Computed values

Compound	Space group	Case	Method	Result
VGeSi	F222, orthorhombic	+2.4% biaxial strain in the (010) plane	revPBE	density of states within about 0.2 eV of the Fermi level 0.709 states/eV per atom
AgNbP2	R-3m, rhombohedral	-	PBEsol	volume 16 Å³/atom
K2AgMnF6	Fm-3m	-	CHGNet 0.3.0 (machine-learned potential)	volume 16 Å³/atom
elemental antimony	Cmce, orthorhombic	at 2 GPa	LDA	density of states within about 0.4 eV of the Fermi level 0.350 states/eV per atom